Compound	System	Functional	Remark	Isotropic ²⁹Si hyperfine parameter A_iso [MHz]	Axial spin-dipolar term b of the ²⁹Si A-tensor (A∥ = a_iso + 2b) [MHz]
Si	Ga(Si)-Ga(Si) pair, charge -1, spin 1/2, about D3d symmetry, nucleus: Si with 4 Si at 2.35 to 2.36 Å, 5.87 Å from the atom with the most spin, mean of 6 alike	DD-PBE0 on HSE06 geometries	the isotropic part lacks core polarization	-7.32	-1.62